With PBEsol at r²SCAN's lattice, we obtain for C_O-Zr_Al in sapphire (Al₂O₃) (defect charge -1, C1 point symmetry) an interatomic distance d_C–Al from the defect C, averaged over 2 adjacent Al atoms of 1.871 Å.